Simulation summary

Y2PtSi (P21/m), (001) surface, 7.3 Å film by PBEsol (remark: doubtful) -> near-Fermi-level density of states (DOS, window half-width ≈ 0.2 eV) 0.359 states/eV per atom
monoclinic La<sub>5</sub>Pd<sub>5</sub>Zn<sub>2</sub> (C2/m), neutral V<sub>Zn</sub> defect, 36-atom cell by HSEsol -> near-Fermi-level density of states (DOS, window half-width ≈ 0.4 eV) 0.544 states/eV per atom
orthorhombic Ga<sub>2</sub>InPd<sub>8</sub> (Immm), (001) surface, 18.2 Å film by r2SCAN -> calculated bandgap energy 0.00 eV
tetragonal Hf<sub>2</sub>NNiZn (P4/nmm), (100) surface, 13.6 Å film by r²SCAN+rVV10 -> near-Fermi-level density of states (DOS, window half-width ≈ 0.2 eV) 0.427 states/eV per atom